DFT results

| formula | system | theory | remark | result |
|---|---|---|---|---|
| β-phase Ga2O3 (010) facet with a hydroxyl layer of 5.8 terminally bound and 5.8 bridge-bonded OH per nm² | O atom (in GaHO; bonded to H and Ga) of the adsorbed product of the step (O)2GaEt* + H2O → (O)2Ga(OH)* + C2H6 (earlier: GaEt3 binds at O-H and loses Et as C2H6, then the grafted group loses Et as C2H6 to another O-H), surface coverage 0.73 nm⁻² | PBEsol ΔSCF on r²SCAN+rVV10 geometries | not checked against measurements; the product may have lower forms | O 1s chemical shift referenced to the oxygen atom bonded to 2 H in the free H2O molecule -3.76 eV |
| wet-etch step in which aqueous NH2O⁻ breaks the Si-O bond of the SiO2 cluster model SiF3-OSi(OH)3 | 1 M etchant, 3 more waters treated explicitly, associative channel | ωB97M-V/SMD//B3LYP-D4 | this method missed its lab check | ΔG of the reactant complex vs. separated reactants (25 °C) -39.7 kJ mol⁻¹; Gibbs free energy of the first transition state (Si-O bond formation and H transfer) relative to the separated reactants at 25 °C -30.0 kJ mol⁻¹; ΔG(INT1, adduct) at 25 °C relative to separated reactants -84.0 kJ mol⁻¹; ΔG of the second intermediate vs. separated reactants (adduct, 25 °C) -66.8 kJ mol⁻¹; Gibbs free energy of the third intermediate (adduct) relative to the separated reactants at 25 °C -97.4 kJ mol⁻¹; Gibbs free energy of TS4 (Si–O cleavage and H transfer) relative to the separated reactants at 25 °C -44.0 kJ mol⁻¹ |
| gaseous InH2I | name: dihydridoiodoindium | binary-encounter-Bethe (BEB) theory on Hartree-Fock orbitals with an ωB97M-V threshold | not checked against measurements | total electron impact ionisation cross-section at 70 eV 10.1 Å²; total electron impact ionisation cross-section at 100 eV 9.44 Å²; total electron impact ionisation cross-section at 200 eV 7.19 Å²; total electron impact ionisation cross-section at 500 eV 4.18 Å²; total electron impact ionisation cross-section at 1000 eV 2.54 Å² |
| clean Ge(100)-p(2×2) with buckled dimers | surface Ge atom (bonded to H and 3 Ge; 0.5 Å below the adsorbate-free surface's top heavy atom) beside reacted AsH3 (split into AsH2 (on Ge) and H (on Ge)), surface coverage 0.78 nm⁻² | PBEsol ΔSCF on r²SCAN+rVV10 geometries | its lab check passed, but had no case like this; a 3p hole stands in for the 3d one; other products may be lower | BE(Ge 3d5/2) relative to E_vac of the surface prior to adsorption (single-line experimental calibration) 33.98 eV; Ge 3d5/2 relative binding energy (substrate line set to zero) 0.15 eV |
| gaseous GeFI | name: fluoroiodogermylene | PBE0-D3(BJ)//ωB97X-D3(BJ) | not checked against measurements; probably a little low, as the bonds to iodine come out too short | vertical electron affinity 1.21 eV; first VDE of the corresponding monoanion 1.58 eV |
| gaseous BH2(NCO)⁻ | doublet, anion of: (isocyanato)borane | ωB97X-D3(BJ) | - | ZPE correction 0.827 eV; lowest harmonic frequency 121 1/cm; highest vibrational frequency in the harmonic approximation 2577 1/cm |
| gaseous SiFBr2 | name: dibromofluorosilyl radical | PBE0-D3(BJ)//ωB97X-D3(BJ) | - | AIE 8.01 eV |
| InMe3 adsorbed on bare Si0.5Ge0.5(100), with buckled dimers (p(2×2)) | coverage 0.82 per nm², reacted: split into InCH3 (on Ge and Si), CH3 (on Ge) and CH3 (on Si), 2 In-C bonds opened | RPBE-D3//r²SCAN+rVV10 | the same calculation in r2SCAN+rVV10 missed its lab check; one random arrangement of the alloy | reactive adsorption energy E_ads vs. gas-phase adsorbate (more negative = stronger binding) -3.41 eV |